DFT results

When a chemisorbed atomic N layer on the Pt(111) surface (10.6 N atoms/nm²) is calculated with BEEF-vdW on rescaled rev-vdW-DF2 geometries (remark: the same calculation in rev-vdW-DF2 missed its lab check on pure metals; metastable, as a structure with two adatoms bonded lies lower), the mean adsorption energy per N atom, N taken from gaseous NH3 minus 3/2 H2, negative if exothermic is 2.06 eV.

We ran HSE06 on the Ga–C complex (Ga_Al–C_O) in α-alumina (R-3c) (in its lowest form at each charge) (remark: the supercell may bias an open shell's anisotropy; not checked against measurements) and found that its change in defect formation energy at -1.5% volumetric strain under hydrostatic deformation, charge state 0 is 201 meV, its change in defect formation energy at +1.5% volumetric strain under hydrostatic deformation, charge state 0 is -197 meV, its change in defect formation energy at -2% biaxial strain in the (001) plane for charge state 0 is 332 meV, its change in defect formation energy at +2% biaxial strain in the (001) plane for charge state 0 is -361 meV, its strain-induced shift in formation energy for the lowest-energy defect orientation, uniaxial stress along [100], -1% strain, q = 0 is 40 meV and its strain-induced shift in formation energy for the lowest-energy defect orientation, uniaxial stress along [100], +1% strain, q = 0 is -80 meV.

When a Mn-for-Zn substitution in ordered Mg0.125Zn0.875Se (F-43m) (an ordered alloy, on the 4b site with 4 Se neighbours at a mean 2.47 Å) is calculated with HSE06, the distance between Mn and its nearest neighbor Se in the 0 charge state is 2.52 Å and the distance of the Mn atom from the lattice site, charge 0 is 0.01 Å.

We ran DD-PBE0 on HSE06 geometries on the vacancy–La complex (V_O–La_Zr) in monoclinic zirconia (charge -2, spin 1/2, on the O site with 3 Zr at a mean 2.09 Å, about C1 symmetry, nucleus: Zr with 6 O at 2.16 to 2.46 Å, with the most spin) (remark: not checked against measurements) and found that its e²qQ/h (⁹¹Zr) is -35.6 MHz.